| compound | case | functional | remark | segregation energy from an interstitial site in bulk Ru (negative if bound) (most stable site) [eV] |
|---|---|---|---|---|
| N at the Ru(0001)/Ta-terminated WC-type TaN(0001) coincidence interface | one solute atom per 1.01 nm², matched at 16:13 surface cells, rotated by 13.9°, TaN strained by 2.2% and 2.2% | DFT-r2SCAN | not checked against measurements; an idealized interface, with no sites tried inside the TaN | -3.16 |
| B segregant at the Ti-terminated Ru(0001)/TiN(111) coincidence interface | one solute atom per 1.01 nm², matched at 16:13 surface cells, rotated by 13.9°, TiN strained by 0.3% and 0.3% | RPBE | not checked against measurements; an idealized interface, with no sites tried inside the TiN | -1.01 |
| B segregated at the Σ7 (21-30)[0001] symmetric tilt grain boundary in hcp Ru | one solute atom per 0.61 nm² | RPBE | the same calculation in r2SCAN missed its lab check | -1.76 |
| O at the coincidence interface of Ru(0001) with β-Si3N4(0001) | one solute atom per 1.58 nm², matched at 25:3 surface cells, rotated by 30°, Si3N4 strained by 2.6% and 2.6% | RPBE | not checked against measurements; an idealized interface, with no sites tried inside the Si3N4 | -3.14 |